Calculated properties

compound, space group, system, functional, remark, result
hydrolytic cleavage of the silicon–oxygen bond of the SiO₂ model compound Si(OSiH₃)(OH)₂-OSiH₃ by H₃O⁺ in aqueous acid, -, "no further explicit waters, etchant at 1 mol/L, associative path", LC-ωPBE-D3(BJ)/SMD//B3LYP-D4, "this method missed its lab check; with so few waters the separated reactants lie too high, so the etchant seems too reactive", "Gibbs energy of the reactant complex relative to the separated reactants (25 °C) -3.1 kJ/mol; Gibbs energy of the first transition state relative to the separated reactants (Si-O forms, 25 °C) 77.5 kJ/mol; Gibbs energy of the intermediate relative to the separated reactants (adduct, 25 °C) 51.1 kJ/mol; Gibbs energy of the second transition state relative to the separated reactants (Si-O breaks, 25 °C) 65.9 kJ/mol; Gibbs energy of the product complex relative to the separated reactants (25 °C) 34.0 kJ/mol"
adatom of Ni on free-standing pentagonal monolayer PdS₂, -, -, r2SCAN+rVV10, -, most stable charge with Fermi level in mid gap 0.00 e
"GeH4 adsorbed on Si0.5Ge0.5(100), with OH on each dimer's Si and H on its Ge, on alternate sides of the row", -, "coverage 0.82 per nm², intact", RPBE-D3//r2SCAN+rVV10, not checked against measurements; one random arrangement of the alloy, adsorption energy (negative if bound) -0.23 eV
α-cristobalite SiO2(101) with 4.9 single silanols per nm², -, "surface O atom (bonded to Si, and to Hf of the adsorbate; 0.4 Å below the adsorbate-free surface's top heavy atom) beside the adsorbed product of the step O-Hf(C5H5)(NMe2)2* + N2H4 → O-Hf(C5H5)(NMe2)(NHNH2)* + HNMe2 (earlier: HfCp(NMe2)3 binds at O-H and loses NMe2 as HNMe2), coverage 0.61 per nm²", r2SCAN on r2SCAN+rVV10 geometries, the product may have lower forms, "Bader charge of O (ground state) -1.47 e; Bader charge of O (with the core hole, counting its charge) -0.84 e"
gas-phase dissociative electron attachment e⁻ + Se(NH2)(OtBu) → Se(OtBu)⁻ + NH2, -, -, PBE0-D3(BJ)//ωB97X-D3(BJ), not checked against measurements, thermochemical threshold energy at 0 K 0.81 eV
the reaction Si2H6* → SiH3SiH2* + H* on Ni-terminated δ-Ni2Si(100) (axes b < a < c) precovered with 13.4 Si per nm², -, 1.05 nm² cell, optB88-vdW//rev-vdW-DF2, not checked against measurements; the surface itself rearranges, reaction energy (each species adsorbed separately) -1.27 eV
CCHCHCHC(ads) → CCHCHCC(ads) + H(ads) on RuAl(110) with mixed Al/Ru termination, -, -, rev-vdW-DF2, this method missed its lab check, activation barrier from the adsorbed reactant 1.29 eV
Si-N bond breaking in silicon nitride (modeled by the cluster Si(NHSiH₃)(NH₂)₂-NH₂) by an aqueous etchant of HF plus H₃PO₄, -, "3 further explicit waters, etchant at 1 mol/L, its parts already together, associative path", r2SCAN-D4/SMD//B3LYP-D4, this method missed its lab check, "Gibbs energy of the reactant complex relative to the separated reactants (25 °C) -27.7 kJ/mol; Gibbs energy of the first transition state relative to the separated reactants (Si-O forms, 25 °C) -6.5 kJ/mol; Gibbs energy of the first intermediate relative to the separated reactants (adduct, 25 °C) -83.6 kJ/mol; Gibbs energy of the second transition state relative to the separated reactants (Si-F forms and H transfer, 25 °C) -13.9 kJ/mol; Gibbs energy of the second intermediate relative to the separated reactants (adduct, 25 °C) -93.0 kJ/mol; Gibbs energy of the third intermediate relative to the separated reactants (adduct, 25 °C) -112.4 kJ/mol"
β-Ga2O3, C2/m, "Sb on Ga's site, on the Ga site with 6 O neighbours at a mean 2.00 Å, net spin 0 μB at charge +2 and 1 μB at charge +1", hybrid DFT (HSE06), one charge is never the lowest (negative U); such values missed their lab check, "relaxation energy (charge +2, from the geometry of charge +1) 1.37 eV; Huang Rhys factor (charge +2, from the geometry of charge +1) 23; effective phonon energy (charge +2, along the +2/+1 configuration coordinate) 55 meV; effective phonon energy (charge +1, along the +2/+1 configuration coordinate) 43 meV"
Mo, Im-3m, "La migration by the vacancy mechanism, on Mo's site, paired with a vacancy of Mo", RPBE on r2SCAN geometries, not checked against measurements, migration barrier (in all three dimensions) 2.20 eV; top of the highest hop in which the guest moves (above the lowest guest-vacancy pair) 2.20 eV; solute-vacancy binding energy (positive if they attract) 1.40 eV
the reaction NH3* → NH2* + H* on Rh(211) precovered with 2.8 CH2CHCH2 per nm², -, 1.07 nm² cell, optB88-vdW//rev-vdW-DF2, the same calculation in rev-vdW-DF2 missed its lab check on clean surfaces' barriers, "activation barrier from the adsorbed reactant 1.32 eV; reverse activation barrier from the separately adsorbed products 1.34 eV; energy of the transition state relative to the gas-phase reactant 0.42 eV; energy of the transition state less that on the clean surface, both relative to the gas 0.72 eV"
a-HfO₂ between two Ti₃AlC(001) contacts, -, O atom (bonded to 1 Ti at 2.01 Å and 2 Hf at 2.02 to 2.16 Å; 2.8 Å from the defect's centre; 2.2 Å into the amorphous HfO2 from the electrode's outer plane) at C on O's site (0.4 Å outside the electrode's outer plane) in a stack, LAK ΔSCF on r2SCAN geometries, atoms' shifts narrowly missed their lab check; one small model of the interface; includes a wider rearrangement of the stack; atoms move off their sites; the stack's own moments are left out; the shift's zero is unsure by a few tenths of an eV, core-level O 1s binding-energy shift (relative to the mean line 3 to 5.5 Å from the metal in the amorphous HfO2 without the defect) -0.59 eV